Computed values

1. Ta3Mo2 (R-3m): HSE12 density of states within about 0.4 eV of the Fermi level 0.593 states/eV per atom
2. Cu2ZrS3 (C2/m), (001) face, 12.8 Å slab: hybrid DFT (HSE06) ionization potential 5.28 eV
3. Fr2Ga3 (Fmmm), Sn(Ga) center (5-fold site), 1-in-18 replacement: r2SCAN+D3(BJ)+SOC (remark: doubtful: it includes the strain energy of another functional's geometry) substitution energy 0.40 eV
4. In3Al3PSb5 (P3m1), neutral Sb(In) center (next to 4 Sb), simulation box of 36 atoms: DFT-PBEsol (remark: doubtful) net spin moment of the cell 0.105 μB, largest spin moment on one atom 0.017 μB
5. CaCo2SiGe (I4mm), Sn substituting for Si, 1 in 5: DFT (r2SCAN) substitution energy 1.46 eV
6. BiRu2AlO6 (R3), neutral Ru vacancy (site 2 of 2), 40-atom cell, from the pure elements: DFT (r2SCAN) formation energy -1.71 eV
7. Fe3Co (C2/m), Ni(Fe) center (site 2 of 3), 1-in-24 replacement: hybrid DFT (HSE06) density of states within about 0.4 eV of the Fermi level 0.298 states/eV per atom, spin polarisation near the Fermi level -33.78 %, net spin moment of the cell 79.49 μB, largest spin moment on one atom 3.047 μB
8. ruthenium dioxide (P4_2/mnm), (100) face, 8.9 Å slab: DFT (r2SCAN) density of states within about 0.2 eV of the Fermi level 0.505 states/eV per atom
9. Ta2AlC (R3m), (11-20) face, 9.2 Å slab: hybrid DFT (HSE06) computed band gap 0.00 eV [measured: bulk Ta2AlC (211 MAX phase, P63/mmc): band gap 0 eV (a metal, no gap)]
10. PtBi2Se (R-3m): DFT-PBEsol density of states within about 0.4 eV of the Fermi level 0.468 states/eV per atom
11. K2PbSn2Se4 (C2/m), Ge substituting for Sn, 1 in 12: PET-OMAD-S (machine-learned potential) substitution energy 0.26 eV
12. TaFeRhZn (F-43m), (110) face, 8.5 Å slab: DFT (r2SCAN) work function 4.71 eV
13. FeNiSe4 (C2/m), ultrathin sheet, thickness of 2 layers: PBEsol+SOC magnetic moment 0.25 μB/atom
14. Hf5Te8 (C2/m), Br(Te) center (site 1 of 3), 1-in-16 replacement: DFT (r2SCAN) lattice constant a 13.30 Å, lattice constant b 8.089 Å, lattice constant c 9.553 Å, mean distance from the doped site to its 4 nearest neighbours 3.026 Å, change in volume per atom -0.700 %
15. Ga5AlAsSb5 (Pm), Ge(Ga) center (site 5 of 5), 1-in-20 replacement: DFT-PBEsol (remark: doubtful) substitution energy 0.77 eV
16. BaRuV2O8 (P-3m1), (10-10) face, 14.3 Å slab: DFT-PBEsol magnetic moment 0.18 μB/atom